Computed values

*CH₂C(O)O → *CH₂CO + *O over Cu(111) / harmonic transition-state theory on optB88-vdW//rev-vdW-DF2 (remark: the same calculation in rev-vdW-DF2 missed its lab check on barriers) / log10 of the forward rate constant in s⁻¹ (200 °C) 4.6 / log10 of the forward rate constant in s⁻¹ (300 °C) 6.4 / log10 of the forward rate constant in s⁻¹ (400 °C) 7.5 / log10 of the backward rate constant in s⁻¹ (300 °C, per site at unit coverages) 12.9
the reaction HCOOH* → COOH* + H* on Ir(111) precovered with 11.6 F per nm², 1.03 nm² cell / harmonic transition-state theory on optB88-vdW//rev-vdW-DF2 (remark: the same calculation in rev-vdW-DF2 missed its lab check on clean surfaces' barriers) / log10 of the forward rate constant in s⁻¹ (200 °C) 3.4 / log10 of the forward rate constant in s⁻¹ (300 °C) 5.0 / log10 of the forward rate constant in s⁻¹ (400 °C) 6.1 / log10 of the backward rate constant in s⁻¹ (300 °C, per site at unit coverages) 3.2
*CH₃C(O)₂CHC(CH₃)O → *CH₃C(O)₂CHC(CH₂)O + *H over Ru(10-15) / harmonic transition-state theory on optB88-vdW//rev-vdW-DF2 (remark: the same calculation in rev-vdW-DF2 missed its lab check on barriers) / log10 of the forward rate constant in s⁻¹ (200 °C) 10.4 / log10 of the forward rate constant in s⁻¹ (300 °C) 10.8 / log10 of the forward rate constant in s⁻¹ (400 °C) 11.0 / log10 of the backward rate constant in s⁻¹ (300 °C, per site at unit coverages) 4.8
CHNH* → CNH* + H* on the Si-terminated CoSi₂(111) surface / harmonic transition-state theory on rev-vdW-DF2 (remark: this method missed its lab check on barriers; the barrier may be too low, as DFT didn't follow the whole path) / log10 of the forward rate constant in s⁻¹ (200 °C) 1.3 / log10 of the forward rate constant in s⁻¹ (300 °C) 3.4 / log10 of the forward rate constant in s⁻¹ (400 °C) 4.9 / log10 of the backward rate constant in s⁻¹ (300 °C, per site at unit coverages) 4.5
reaction Si2* → 2 Si* on Si-terminated Mo3Si(110) / harmonic transition-state theory on r²SCAN+rVV10//rev-vdW-DF2 (remark: the same calculation in rev-vdW-DF2 missed its lab check on barriers) / log10 of the forward rate constant in s⁻¹ (200 °C) 7.2 / log10 of the forward rate constant in s⁻¹ (300 °C) 8.2 / log10 of the forward rate constant in s⁻¹ (400 °C) 8.9 / log10 of the backward rate constant in s⁻¹ (300 °C, per site at unit coverages) 8.5
reaction AlH2(iPr-amd)* → AlH(iPr-amd)* + H* on Al-terminated θ-CuAl2(001), iPr-amd: N,N'-diisopropylacetamidinate / harmonic transition-state theory on optB88-vdW//rev-vdW-DF2 (remark: the same calculation in rev-vdW-DF2 missed its lab check on barriers) / log10 of the forward rate constant in s⁻¹ (200 °C) 9.4 / log10 of the forward rate constant in s⁻¹ (300 °C) 10.5 / log10 of the forward rate constant in s⁻¹ (400 °C) 11.3 / log10 of the backward rate constant in s⁻¹ (300 °C, per site at unit coverages) 10.6 / log10 of the reaction probability per collision from the gas (300 °C) 0.0
Al(CH₃)ClF* → Al(CH₃)Cl* + F* on the Al-terminated Al₃Ti(110) surface / harmonic transition-state theory on RPBE//rev-vdW-DF2 / log10 of the forward rate constant in s⁻¹ (200 °C) 7.2 / log10 of the forward rate constant in s⁻¹ (300 °C) 8.2 / log10 of the forward rate constant in s⁻¹ (400 °C) 8.9 / log10 of the backward rate constant in s⁻¹ (300 °C, per site at unit coverages) 11.2 / log10 of the reaction probability per collision from the gas (300 °C) -0.5
reaction MoCl4* + SiH3* → MoCl3* + SiH3Cl* on Si-terminated hexagonal MoSi2(10-11) / harmonic transition-state theory on RPBE//rev-vdW-DF2 (remark: the surface itself rearranges; a much lower path may exist; further bonds break past the saddle) / log10 of the forward rate constant in s⁻¹ (200 °C, per site at unit coverages) -4.2 / log10 of the forward rate constant in s⁻¹ (300 °C, per site at unit coverages) -1.4 / log10 of the forward rate constant in s⁻¹ (400 °C, per site at unit coverages) 0.7 / log10 of the backward rate constant in s⁻¹ (300 °C, per site at unit coverages) -4.9